Calculations on GaAl2N3 (space group Immm) (at 2 GPa) with GGA-PBEsol yield a lowest optical phonon at the zone centre (negative if imaginary) of 196.0 cm⁻¹, a mean lattice thermal conductivity at 300 K of 26.99 W/(m K) and a mean lattice thermal conductivity at 300 K with a single isotope of each element of 27.18 W/(m K). With vdW-DF2, we obtain for MgHgSn2As3P (space group P1) (+2.25% biaxial strain in the (001) plane) a lowest optical phonon at the zone centre (negative if imaginary) of 33.77 cm⁻¹. Calculations on Ta2NbWAg2 (space group Cmmm) with MACE-MPA-0 (machine-learned potential) yield a lowest optical phonon at the zone centre (negative if imaginary) of -26.81 cm⁻¹. Calculations on PtNi3O6 (space group No. 146) (+2% biaxial strain in the (0001) plane) with r²SCAN yield a lowest optical phonon at the zone centre (negative if imaginary) of 177.3 cm⁻¹. Calculations on Sr2O5I (space group No. 5) with GGA-PBEsol yield a lowest optical phonon at the zone centre (negative if imaginary) of 114.1 cm⁻¹. Calculations on HgZn2Te3 (space group No. 20) with r²SCAN yield a lowest optical phonon at the zone centre (negative if imaginary) of 24.80 cm⁻¹, a mean lattice thermal conductivity at 300 K of 2.022 W/(m K) and a mean lattice thermal conductivity at 300 K with a single isotope of each element of 2.040 W/(m K). Calculations on Zn8SeTe7 (space group No. 156) (-2% biaxial strain in the (10-10) plane) with PET-OMAD-S (machine-learned potential) yield a lowest optical phonon at the zone centre (negative if imaginary) of 19.71 cm⁻¹. With GGA-PBEsol, we obtain for AgCuIn2Te4 (space group No. 121) (+1% biaxial strain in the (001) plane) a lowest optical phonon at the zone centre (negative if imaginary) of 37.20 cm⁻¹. With r²SCAN, we obtain for BaCdIn3 (space group I-4m2) a lowest optical phonon at the zone centre (negative if imaginary) of 32.90 cm⁻¹. With HSE06, we obtain for CdZn3Hg2S5Se (space group No. 8) a lowest optical phonon at the zone centre (negative if imaginary) of 22.63 cm⁻¹. With LDA, we obtain for Ga2SbSe (space group P4/mmm) a lowest optical phonon at the zone centre (negative if imaginary) of -55.85 cm⁻¹. With rVV10, we obtain for NOClF4 (space group No. 108) (at 3 GPa) a lowest optical phonon at the zone centre (negative if imaginary) of 62.48 cm⁻¹. With GGA-PBEsol, we obtain for Na3LiTe2 (space group No. 115) a lowest optical phonon at the zone centre (negative if imaginary) of 61.58 cm⁻¹, a mean electronic relative permittivity of 4.509, a mean lattice thermal conductivity at 300 K of 1.488 W/(m K), a lattice thermal conductivity across the c axis at 300 K of 1.536 W/(m K), a lattice thermal conductivity along the c axis at 300 K of 1.393 W/(m K) and a mean lattice thermal conductivity at 300 K with a single isotope of each element of 1.496 W/(m K). Calculations on In5GaP5As (space group No. 156) (+2% biaxial strain in the (11-20) plane) with PET-OMat-S (machine-learned potential) yield a lowest optical phonon at the zone centre (negative if imaginary) of 33.23 cm⁻¹. With r²SCAN, we obtain for Ga2Al2AsSb3 (space group Cm) (on the lattice of Ga2Al2PSb3) a lowest optical phonon at the zone centre (negative if imaginary) of 49.08 cm⁻¹. Calculations on KAu2PSe4 (space group No. 23) (at 1.5 GPa) with HSE06 yield a lowest optical phonon at the zone centre (negative if imaginary) of 20.09 cm⁻¹.